When AgSbS2 (Pnma, no. 62) is calculated with r2SCAN+D3(BJ) (remark: without LO-TO splitting), the top optical phonon is 340 cm-1. We ran rVV10 on PtZrSe3Te (P3m1) (on the lattice of HfZrSe3Te) (remark: without LO-TO splitting) and found that its top optical phonon is 235 cm-1. We ran rVV10 on CTe2 (R-3c, no. 167) (remark: without LO-TO splitting) and found that its top optical phonon is 1075 cm-1. When NiLaAs (I41md, no. 109) is calculated with HSE (remark: without LO-TO splitting), the top optical phonon is 243 cm-1. When Ti4C5 (I4/m, no. 87) (in the Ti4O5 lattice) is calculated with MACE-MPA-0 (machine-learned potential) (remark: without LO-TO splitting), the top optical phonon is 645 cm-1. We ran GGA-PBEsol on Rh7Ti (Fm-3m, no. 225) (biaxially strained by +2% in the (001) plane) (remark: without LO-TO splitting) and found that its top optical phonon is 254 cm-1. We ran GGA-PBEsol on AuCa3N (Pm-3m, no. 221) (remark: without LO-TO splitting) and found that its top optical phonon is 325 cm-1. We ran PBEsol+D3(BJ) on Li2BaTiO4 (I-42m) (remark: without LO-TO splitting) and found that its top optical phonon is 722 cm-1.